DFT results

Formula  Symmetry  Case  Method  Remark  Engineering tensile strain at the peak stress [%]
BaTiO3  P4mm  tetragonal perovskite structure, in tension along [111], other stresses relaxed  RPBE  not checked against measurements; in r2SCAN the structure is unstable, or nearly so, even before it's strained; the structure may change to another form before the highest stress; earlier instabilities weren't tested  12.5
VC  Fm-3m  in tension along [100], other stresses relaxed  r2SCAN meta-GGA  not checked against measurements; in r2SCAN an instability sets in before the peak  17.5
Ge3N4  P63/m  β-Si3N4-type structure, in tension along [0001], other stresses relaxed  r2SCAN meta-GGA  not checked against measurements  22.5
Si3N4  P31c  α-Si3N4-type structure, in tension along [2-1-10], other stresses relaxed  DFT (PBEsol)  not checked against measurements  17.5